At the PBEsol+DMFT level, monoclinic V3Se3S (Cm) shows a calculated band gap of 0.00 eV.
According to optB86b-vdW, rhombohedral ScHfP2 (R-3m) has a calculated band gap of 0.00 eV.
According to HSE06, a (100) thin film of Ni2AuGa (~9 Å thick, indexed on the ordered crystal's axes, outermost Ni replaced by Pd) has a calculated band gap of 0.00 eV.
According to TASK, tetragonal Na5HCl4 (I4/mmm) has a calculated band gap of 6.88 eV.
According to HSE06, the (0 1 0) surface plane of monoclinic Rb2Cu2ZrS4 (C2/m) (7.6 Å thick film) has a calculated band gap of 2.52 eV.
At the r²SCAN+rVV10 level, Co2P2O7 (C2/m) (remark: doubtful: the run may have ended in a false, metastable or unconverged electronic or spin state) shows a calculated band gap of 0.00 eV.
According to PBEsol, the (1 0 0) surface plane of monoclinic LaAg5Zn7 (C2) (4.6 Å thick film) has a calculated band gap of 0.00 eV.
At the HSE06 level, a (11-20) thin film of MnCuGa (around 8 angstroms thick, outermost copper swapped out for nickel) shows a calculated band gap of 0.00 eV.
According to PBEsol, rhombohedral V3Ru2Ga2 (R-3m) has a calculated band gap of 0.00 eV.
According to HSEsol, the (1 0 0) surface plane of tetragonal RhNi3 (I4/mmm) (7.1 Å thick film) has a calculated band gap of 0.00 eV.
At the HSE06 level, the (0 0 1) surface plane of orthorhombic NbPtSi (Pnma) (7.4 Å thick film) shows a calculated band gap of 0.00 eV.
At the HSE06 level, the (100) surface of SnPtO4 (Cmmm) (13.1 Å film) shows a calculated band gap of 1.34 eV.
When bulk TaRh (phase not stated) is measured, the band gap is 0 eV (a metal, no gap). At the PBEsol level, the (001) surface of TaRh (Pmma) (14.3 Å film) shows a calculated band gap of 0.00 eV.
According to PBEsol, the (0 0 1) surface plane of orthorhombic GaAl4N5 (Immm) (7.2 Å thick film) has a calculated band gap of 0.55 eV.
According to optB88-vdW, tetragonal CaSn2S3 (I4/mmm) has a calculated band gap of 0.50 eV.
According to rVV10, an atomically thin sheet of monoclinic Zr2Se3Te (Cc) (1 monolayer) has a calculated band gap of 0.22 eV.
At the revTPSS level, tetragonal Pt12GaPbAl2 (I4/mmm) shows a calculated band gap of 0.00 eV.
According to r2SCAN, CsK2Br3 (I4/mmm) has a calculated band gap of 4.87 eV.
At the r²SCAN+SOC level, the (1 0 1) surface plane of tetragonal Ir3Ge (I4/mcm) (6.6 Å thick film) shows a calculated band gap of 0.00 eV.
At the HSE06 level, the (1 0 0) surface plane of orthorhombic CuZn2Al (Pmmn) (4.3 Å thick film) shows a calculated band gap of 0.00 eV.
At the sX-LDA level, the (100) surface of NaLiTe (P4/nmm) (13.4 Å film) shows a calculated band gap of 2.30 eV.
According to HLE17, the (11-20) surface plane of rhombohedral CsBiSTe (R3m) (13.0 Å thick film) has a calculated band gap of 2.01 eV.
According to HSE06, orthorhombic Sc8C2Bi3Pb (Amm2) has a calculated band gap of 0.00 eV.
At the r2SCAN level, the (1 0 0) surface plane of tetragonal SrCo2Sb2 (I4/mmm) (8.6 Å thick film) shows a calculated band gap of 0.00 eV.
At the v2-sregTM level, tetragonal CuAgB2F10 (P4) shows a calculated band gap of 0.00 eV.
At the r2SCAN level, the (101) surface of TiNb (P4/nmm) (11.6 Å film) shows a calculated band gap of 0.00 eV.
According to HISS, the (0 1 0) surface plane of monoclinic Ga2V2O7 (C2/m) (4.3 Å thick film) has a calculated band gap of 2.72 eV.
According to PBEsol, HfScAl3 (C2) has a calculated band gap of 0.00 eV.
According to HSE12s, the (110) surface of CdZnS2 (I-42d) (7.9 Å film) has a calculated band gap of 3.14 eV.
Experimentally, Au3Cu (Pm-3m) has a band gap of 0 eV (ordered L1_2, metallic, no gap). According to HSE06, L12-ordered Au3Cu has a calculated band gap of 0.00 eV.
According to r²SCAN+D3(BJ)-ATM, an atomically thin sheet of monoclinic Nb2WMo2S10 (Cm) (2 layers thick) has a calculated band gap of 0.00 eV.
According to LDA, In2Ga2S3Se (Cm) has a calculated band gap of 0.83 eV.